First-principles data

With r2SCAN, we obtain for a Na₂ThAs₂(101̄1) slab (space group P3̄m1) (d_slab = 6.9 Å) a surface energy σ of 1.19 J m-2.
With r²SCAN+SOC, we obtain for a Sn(Al) center in B8 AlAs (1 out of 18) a density of electronic states g(E) within roughly 0.4 eV on either side of the Fermi level of 0.149 states/eV per atom.
With PET-OMat-S (machine-learned potential), we obtain for a Te(P) center (4-fold site) in BaCu₂P₂ (space group Cmme) (1 out of 12) a substitution energy E_sub of 0.24 eV.
With LDA, we obtain for a free-standing 2D crystal of MoTlOI₄ (space group C2) (1L nanosheet) (remark: not the ground state) a largest local spin magnetic moment μ_spin of 0.630 Bohr magnetons.
With r2SCAN, we obtain for a Be(Si) center in CrB-type ScSi (dopant: Be, 8.33%) a density of electronic states g(E) within roughly 0.4 eV on either side of the Fermi level of 0.515 states/eV per atom.
Calculations on a Mg(La)[0] center in MgLa₃O (space group Pm3̄m) (pure-element reservoirs, 40-atom supercell) with rev-vdW-DF2 (remark: doubtful: it includes the strain energy of another functional's geometry) yield a ΔEf of 0.92 eV.
Calculations on the (100) surface of Cd5S2Se3 (space group Imm2) (4.2 Å film) with r2SCAN yield a surface energy σ of 0.33 J m-2.
With PBEsol, we obtain for the (11-20) surface of Nb2CuC (space group P63/mmc) (6.2 Å film) a workfunction of 3.37 eV.